Calculated properties

r2SCAN gives K2Sb4O11 [C2/m] (remark: without LO-TO splitting) a highest-frequency Γ mode without LO–TO splitting of 849 cm^-1.
r2SCAN predicts that Ag2HgSiSeS3 [Cm] (remark: without LO-TO splitting) has a highest-frequency Γ mode without LO–TO splitting of 502 cm^-1.
r2SCAN+rVV10 predicts that ZnK4As2 [R-3m] (remark: without LO-TO splitting) has a highest-frequency Γ mode without LO–TO splitting of 333 cm^-1.
r2SCAN+rVV10 predicts that Hg4Te2SeS [I-42m] (remark: has imaginary modes; without LO-TO splitting) has a highest-frequency Γ mode without LO–TO splitting of 237 cm^-1.
r2SCAN gives MgZn2As2O8 [P2_1/c] (remark: without LO-TO splitting) a highest-frequency Γ mode without LO–TO splitting of 906 cm^-1.
r2SCAN+rVV10 gives Ba4TeSeI2 [P2/m] (remark: without LO-TO splitting) a highest-frequency Γ mode without LO–TO splitting of 134 cm^-1.
r2SCAN predicts that lanthanum selenate (La2(SeO4)3) [R-3c] (remark: without LO-TO splitting) has a highest-frequency Γ mode without LO–TO splitting of 971 cm^-1.
r2SCAN+rVV10 predicts that CaBa3Se4 [Cmmm] (remark: without LO-TO splitting) has a highest-frequency Γ mode without LO–TO splitting of 174 cm^-1.
r2SCAN gives SrCuO4 [P-1] (remark: without LO-TO splitting) a highest-frequency Γ mode without LO–TO splitting of 1181 cm^-1.
r2SCAN gives yttrium oxyfluoride (YOF) [Pnma] (remark: without LO-TO splitting) a highest-frequency Γ mode without LO–TO splitting of 586 cm^-1.
r2SCAN+rVV10 predicts that BiAgCa [P6_3/mmc] (remark: has imaginary modes; without LO-TO splitting) has a highest-frequency Γ mode without LO–TO splitting of 207 cm^-1.
r2SCAN gives Al4La [I4/mmm] (remark: without LO-TO splitting) a highest-frequency Γ mode without LO–TO splitting of 369 cm^-1.
r2SCAN gives Mo2LaO7F [P2/c] (remark: without LO-TO splitting) a highest-frequency Γ mode without LO–TO splitting of 967 cm^-1.
r2SCAN gives Bi2YbO4Cl [P4/mmm] (remark: without LO-TO splitting) a highest-frequency Γ mode without LO–TO splitting of 552 cm^-1.
r2SCAN+rVV10 predicts that MgCdSe2 [P-4m2] (remark: without LO-TO splitting) has a highest-frequency Γ mode without LO–TO splitting of 287 cm^-1.
r2SCAN predicts that magnesium tin nitride (MgSnN2) [Pna2_1] (remark: without LO-TO splitting) has a highest-frequency Γ mode without LO–TO splitting of 671 cm^-1.